First-principles data

Sc4IrZn3 (P4/mmm), W substituting for Sc, 1 in 16
functional: r2SCAN meta-GGA
density of states within about 0.4 eV of the Fermi level: 0.547 states/eV per atom

IrRb3O4 (I4/mmm), Cl(O), x_Cl = 25%
functional: r2SCAN+D3(BJ)-ATM
theoretical widest gap near the Fermi level: 1.412 eV
theoretical gap between filled and empty levels: 1.166 eV

PtHfSe2Te2 (P-3m1), Bi(Te), 1 of 8 replaced
functional: BEEF-vdW
density of states within about 0.4 eV of the Fermi level: 0.277 states/eV per atom

Zn2CdSTe2 (I-4m2), neutral Cd(Zn), 30 atoms per supercell
functional: GW (G0W0 from r2SCAN)
theoretical widest gap near the Fermi level: 1.664 eV
theoretical gap between filled and empty levels: 1.664 eV